DFT results

Formula  Space group  System  Theory  Remark  Result  lab value
chalcopyrite AgAlS2  I-42d  at 2 GPa  TPSS  -  calculated lowest direct bandgap 2.221 eV  AgAlS2 (chalcopyrite, I-42d) at ambient pressure: band gap = 3.13 eV
Ga2MnSe4  I-4  uniaxial strain ε = -0.5% along [001]  DFT (PBEsol)  -  threshold energy for strong absorption (10 per micrometer) 2.241 eV; reflectivity R(λ = 589 nm) 32.74 %; optical constant n at 589 nm 3.658; Im(ñ) at 589 nm 0.240; optical constant n at 193 nm 1.867; Im(ñ) at 193 nm 1.998  -
Sn4GaAg3Sr2  P-4m2  -  PET-MAD-S 1.6 (machine-learned potential)  -  ΔEf -0.39 eV/atom  -
Sn2CdZn3O6  P4mm  -  rev-vdW-DF2  -  mean atomic volume 15.5 Å^3/atom  -
Sn2TeO6  P-31m  -  DFT-LDA  doubtful: it includes the strain energy of another functional's geometry  ΔEf -1.51 eV/atom  -
CaLa2TiO6  R-3  on the lattice of CaLa2ZrO6  AM05  -  calculated lowest direct bandgap 3.192 eV  -
Si2H2Cl4  P2_1/c  -  rVV10  -  mean atomic volume 22.3 Å^3/atom  -
In3B3N4As2  Amm2  -  rev-vdW-DF2  -  ΔEf 0.04 eV/atom  -
AlPt4Fe3  Pmmm  -  PET-OMat-S (machine-learned potential)  -  Voigt–Reuss–Hill shear modulus 106.8 GPa; Hill-averaged Young's modulus 274.9 GPa; isotropic Poisson ratio (VRH) 0.287; longitudinal wave velocity of the polycrystalline aggregate 4.872 km s⁻¹; polycrystalline shear wave velocity 2.661 km s⁻¹; Debye temperature from elastic wave velocities 371.8 K  -
ZnPt4Fe  P4/mmm  -  DFT (PBEsol)  -  elastic stiffness constant C13 192.2 GPa; elastic stiffness constant C33 312.8 GPa; elastic stiffness constant C44 98.95 GPa; largest single-site spin moment (m_max) 2.922 μB; magnetocrystalline anisotropy energy E_MCA (positive favors an easy axis) 0.604 meV per atom; magnetocrystalline anisotropy constant K (K > 0 for an easy axis) 6.850 MJ/m³  -
CdHfF6  R-3  -  WC  doubtful: it includes the strain energy of another functional's geometry  ΔEf -3.15 eV/atom  -
ZnLaPO  R-3m  -  MACE-MPA-0 (machine-learned potential)  -  elastic stiffness constant C44 46.34 GPa; isotropic Poisson ratio (VRH) 0.297; longitudinal wave velocity of the polycrystalline aggregate 5.482 km s⁻¹; polycrystalline shear wave velocity 2.943 km s⁻¹; Debye temperature from elastic wave velocities 369.1 K  -
CuPt4Ir3  P4/mmm  -  hybrid DFT (HSE06)  -  compression modulus 283 GPa  -
RuV7  I4/mmm  -  PET-OMat-S (machine-learned potential)  -  mean atomic volume 13.4 Å^3/atom  -
GaAlZn2Ag2S6  P1  -  PET-OMAD-S+D3(BJ) (machine-learned potential)  -  ΔEf -0.73 eV/atom  -
Ni2TaCd  P4/mmm  -  PET-OMat-S (machine-learned potential)  -  compression modulus 131 GPa  -
Ga2CoFeRe2Mo2  P-4m2  -  PET-OMat-S (machine-learned potential)  -  compression modulus 225 GPa  -
AlGa5B2N8  P3m1  at 6 GPa  mBJ  -  calculated lowest direct bandgap 3.728 eV  -
MoF6  P-31m  at 1 GPa  DFT-LDA  -  calculated lowest direct bandgap 4.187 eV  -
PdFeTa3  Cmme  -  DFT (r2SCAN)  -  DOS within ~0.4 eV of EF 0.810 states/eV per atom; degree of spin polarisation around EF -14.68 %; largest single-site spin moment (m_max) 2.555 μB  -
Ni7Pt  Cmmm  +1.6% isotropic strain within the (001) plane  DFT (PBEsol)  -  net magnetization 0.60 Bohr magnetons per atom  -
C6H10S2  P2_1/c  -  r2SCAN+rVV10  -  directional harmonic mean hole mass ⟨1/mh*⟩⁻¹ 1.467 m_0  -
C4H11NO2Se  Pmn2_1  -  DSH  -  calculated lowest direct bandgap 8.310 eV  -
PtVSe3Te  Cm  +3% isotropic strain within the (100) plane  rev-vdW-DF2  -  largest single-site spin moment (m_max) 1.141 μB; energy difference ΔE with respect to the unstrained lattice 10.96 meV per atom; mean in-plane stress (negative in compression) 2.852 GPa  -